First-principles data

NaSr2Fe3O6 (#69) by PBE+U => net magnetization 0.00 μ_B/atom
Cu2ZnSnO4 (#164), +2.25% biaxial strain in the (0001) plane, other dimensions held by DFT-PBEsol (remark: doubtful) => net magnetization 0.07 μ_B/atom